Computed values

When Hf_Cu at the (111) intrinsic stacking fault in Cu (Fm-3m) is calculated with r²SCAN (remark: not checked against measurements), the segregation energy at the site closest to the fault plane (negative = bound) is -0.035 eV.
When the Hf_Cu defect 1.0 Å beneath the Al-terminated (001) surface of θ-CuAl<sub>2</sub> is calculated with r2SCAN+rVV10 on rescaled rev-vdW-DF2 geometries (remark: the same calculation in rev-vdW-DF2 missed its lab check on pure metals; a whole plane shifted sideways, so it may depend on the slab's size; reference state: a host atom moved far off its site; reference state: metastable, as a structure with a displaced host atom lies lower), the segregation energy E<sub>seg</sub> with respect to the same type of site at a depth of 3.5 Å (negative if this site is favoured) is -1.03 eV.
We ran RPBE on rescaled rev-vdW-DF2 geometries on Sn in place of one Ta atom 3.3 Å below the Si-terminated TaSi2(10-12) surface (remark: the same calculation in rev-vdW-DF2 missed its lab check on pure metals; metastable, as a structure with a displaced host atom lies lower; reference state: metastable, as a structure with a displaced host atom lies lower) and found that its segregation energy E<sub>seg</sub> with respect to the same type of site at a depth of 4.2 Å (negative if this site is favoured) is -0.55 eV.
We ran PBEsol on r2SCAN geometries on Re on Mo's site at the top of the slip by 1/2[11-1] on (112) in Mo (Im-3m) (remark: not checked against measurements) and found that its segregation energy at the site closest to the fault plane (negative = bound) is -0.189 eV.
When As substituting for C at an extrinsic stacking fault (ESF) on (111) in CSi (F-43m) (defect charge of +1) is calculated with HSE06 on r2SCAN geometries (remark: not checked against measurements), the dopant segregation energy at the site closest to the fault plane, taken from the side of the polar fault with the lower dopant energy, negative values meaning segregation is favored is 0.076 eV and the minimum segregation energy over sites near the planar fault, for the side of the polar fault on which the defect has the lower energy, negative if bound to the fault is 0.021 eV.
When Ti substituting for C at the (111) coherent twin boundary in C (Fd-3m) (defect charge of 0) is calculated with PBEsol on r2SCAN geometries (remark: not checked against measurements), the segregation energy at the site closest to the fault plane (negative = bound) is -0.153 eV and the minimum segregation energy among sites near the fault, negative if attractive is -0.455 eV.
We ran RPBE on r2SCAN geometries on Mo solute atom at an Ti lattice site near the I2 SF on (0001) of Ti (P6<sub>3</sub>/mmc) (remark: not checked against measurements; a lower structure may be missing) and found that its segregation energy at the site closest to the fault plane (negative = bound) is -0.200 eV.
We ran HSE06 on r2SCAN geometries (VASP) on Ga_In at the (111) intrinsic stacking fault in AsIn (F-43m) (defect charge of 0) (remark: not checked against measurements) and found that its segregation energy at the site closest to the fault plane (negative = bound) is 0.017 eV and its minimum segregation energy among sites near the fault, negative if attractive is 0.002 eV.
When P replacing one Si atom at a depth of 3.1 Å in Ni-terminated δ-Ni<sub>2</sub>Si(100) (b < a < c setting) is calculated with BEEF-vdW on rescaled rev-vdW-DF2 geometries (remark: the same calculation in rev-vdW-DF2 missed its lab check on pure metals), the segregation energy E<sub>seg</sub> with respect to the same type of site at a depth of 3.5 Å (negative if this site is favoured) is -0.06 eV.
We ran PBEsol on r2SCAN geometries on Pd_Ni at the (110) APB in AlNi (Pm-3m) (displacement vector 1/2[1-11], after lateral displacement from the ideal structure) (remark: not checked against measurements) and found that its segregation energy at the site closest to the fault plane (negative = bound) is -0.177 eV.
When Zn_Au at the (111) intrinsic stacking fault in Au (Fm-3m) is calculated with r2SCAN (VASP) (remark: not checked against measurements), the segregation energy at the site closest to the fault plane (negative = bound) is -0.014 eV.
We ran PBEsol on rescaled r2SCAN geometries (VASP) on Ca on Ga's site at the coherent twin boundary on (111) in GaP (F-43m) (a rotation twin, charge -1) (remark: not checked against measurements; uncertain by about 0.005 eV from the potential step across the fault) and found that its dopant segregation energy at the site closest to the fault plane, taken from the side of the polar fault with the lower dopant energy, negative values meaning segregation is favored is -0.052 eV and its minimum segregation energy over sites near the planar fault, for the side of the polar fault on which the defect has the lower energy, negative if bound to the fault is -0.104 eV.
We ran r2SCAN (VASP) on Na interstitial at the (111) intrinsic stacking fault in Ge (Fd-3m) (defect charge of +1) (remark: not checked against measurements) and found that its segregation energy for the most stable site in the planar fault, with negative values meaning binding is -0.549 eV.
We ran PBEsol on r2SCAN geometries on Mo solute atom at an Ru lattice site near the I2 SF on (0001) of Ru (P6<sub>3</sub>/mmc) (remark: not checked against measurements) and found that its segregation energy at the site closest to the fault plane (negative = bound) is -0.047 eV.
When substitutional Be on the Nb site at the maximum of the generalized stacking fault energy (GSFE) curve for 1/2[1-11] slip on the (110) plane in Nb (Im-3m) is calculated with r²SCAN (remark: not checked against measurements), the segregation energy at the site closest to the fault plane (negative = bound) is -0.171 eV and the change in fault energy per 1% of sites, estimated for a dilute random solid solution is -6.9 mJ/m².
When Sn on Ga's site at the intrinsic stacking fault on (111) in GaSb (F-43m) (charge +1) is calculated with r²SCAN (remark: not checked against measurements), the dopant segregation energy at the site closest to the fault plane, taken from the side of the polar fault with the lower dopant energy, negative values meaning segregation is favored is -0.030 eV.